DFT results

Crystal	System	Method	Remark	Standard deviation of the whole ESR pattern from In, Ga and H hyperfine splittings (mean over 30 sites) [mT]	Standard deviation of the whole ESR pattern from In, Ga and H hyperfine splittings (lowest of 30 sites) [mT]	Standard deviation of the whole ESR pattern from In, Ga and H hyperfine splittings (highest of 30 sites) [mT]	Scatter (1σ) of the standard deviation of the whole ESR pattern from In, Ga and H hyperfine splittings (over 30 sites) [mT]
amorphous InGaZnO4 (cooled at 3 K/ps)	O vacancy (charge +1)	DFT-r2SCAN	not checked against measurements; a learned potential made the glass; such forms are almost never the stable ones; some sites may ionize in a larger cell	178.8	45.0	646.5	159.2